When tetragonal GaAlLi2I8 (I-42m, #121) is calculated with r2SCAN+D3(BJ) (remark: doubtful: it includes the strain energy of another functional's geometry), the alloy formation enthalpy from the P-4m2 parent compounds LiGaI4 and LiAlI4 is -2.806 meV atom⁻¹.